| Crystal | Symmetry | Method | Remark | Result |
|---|---|---|---|---|
| Pa2ZnAl3 | P63/mmc | r2SCAN | - | E_p,mid/E_p,max of the three principal plasma energies 0.90; planar-surface α_s 33 %; luminous transmittance in daylight (10 nm film) 22 %; −ε′/ε″ (633 nm) 0.41; power reflection coefficient at 633 nm 63 %; ΔR between polarizations at 633 nm 6 points |
| Rh₃Ca₄C₅ | C2/m, no. 12 | r2SCAN | - | E_p,mid/E_p,max of the three principal plasma energies 0.44; planar-surface α_s 58 %; luminous transmittance in daylight (200 nm film) 0.00 %; −ε′/ε″ (555 nm) 0.00; power reflection coefficient at 555 nm 37 %; ΔR between polarizations at 555 nm 8 points |
| Al₄Fe₃Mn₂ | P3̄m1, no. 164 | r2SCAN | - | E_p,mid/E_p,max of the three principal plasma energies 0.99; planar-surface α_s 42 %; luminous transmittance in daylight (200 nm film) 0.00 %; −ε′/ε″ (555 nm) 0.00; power reflection coefficient at 555 nm 42 %; ΔR between polarizations at 555 nm 5 points |
| SnCoTh | P6̄2m, no. 189 | r2SCAN+rVV10 | - | E_p,mid/E_p,max of the three principal plasma energies 0.54; planar-surface α_s 44 %; luminous transmittance in daylight (200 nm film) 0.00 %; −ε′/ε″ (555 nm) 0.00; power reflection coefficient at 555 nm 54 %; ΔR between polarizations at 555 nm 3 points |
| TiCrC2 | P63/mmc | r2SCAN | only rough, in a semimetal | E_p,mid/E_p,max of the three principal plasma energies 0.99 |
| Pd₆Se | Pnma, no. 62 | r2SCAN | - | E_p,mid/E_p,max of the three principal plasma energies 0.99; planar-surface α_s 40 %; luminous transmittance in daylight (10 nm film) 22 %; −ε′/ε″ (633 nm) 0.10; power reflection coefficient at 633 nm 57 %; ΔR between polarizations at 633 nm 3 points |
| InCu₄Dy | F4̄3m, no. 216 | r2SCAN | only rough, in a semimetal | E_p,mid/E_p,max of the three principal plasma energies 1 |
| Ni2MnTe3 | P21/m | r2SCAN+rVV10 | - | E_p,mid/E_p,max of the three principal plasma energies 0.65; planar-surface α_s 53 %; luminous transmittance in daylight (10 nm film) 39 %; −ε′/ε″ (633 nm) 0.00; power reflection coefficient at 633 nm 38 %; ΔR between polarizations at 633 nm 15 points |